First-principles data

We ran r2SCAN on GaMg3Zn2 (space group P4/mmm) and found that its imaginary part of the interband dielectric function at 0.5 eV is 148, its imaginary part of the interband dielectric function at 0.75 eV is 74, its imaginary part of the interband dielectric function at 1 eV is 39, its imaginary part of the interband dielectric function at 1.25 eV is 20, its imaginary part of the interband dielectric function at 1.5 eV is 12 and its imaginary part of the interband dielectric function at 2 eV is 5.8. When Ca2CuPt2 (space group C2/c) is calculated with r2SCAN, the imaginary part of the interband dielectric function at 3 eV is 10 and the imaginary part of the interband dielectric function at 5 eV is 7.6. When Ru4TiZr3 (space group Pmmm) is calculated with r2SCAN, the imaginary part of the interband dielectric function at 0.5 eV is 25, the imaginary part of the interband dielectric function at 0.75 eV is 35, the imaginary part of the interband dielectric function at 1 eV is 27, the imaginary part of the interband dielectric function at 1.25 eV is 24, the imaginary part of the interband dielectric function at 1.5 eV is 24 and the imaginary part of the interband dielectric function at 2 eV is 26. We ran r2SCAN on Ca2PdAg (space group P4/mmm) and found that its imaginary part of the interband dielectric function at 3 eV is 3.8 and its imaginary part of the interband dielectric function at 5 eV is 3.6. We ran r2SCAN on La2AuZn7 (space group P-4m2) and found that its imaginary part of the interband dielectric function at 3 eV is 6.2 and its imaginary part of the interband dielectric function at 5 eV is 7.6. When Cu2O4S2Sb2Y (space group I4/mmm) is calculated with r2SCAN+rVV10, the imaginary part of the interband dielectric function at 3 eV is 3.7 and the imaginary part of the interband dielectric function at 5 eV is 5.8. When CuGe2La2Pd (space group P-6m2) is calculated with r2SCAN, the imaginary part of the interband dielectric function at 3 eV is 11 and the imaginary part of the interband dielectric function at 5 eV is 7.9. We ran r2SCAN on Ge3La2Pt4Sc (space group P-4m2) and found that its imaginary part of the interband dielectric function at 3 eV is 10 and its imaginary part of the interband dielectric function at 5 eV is 8.5.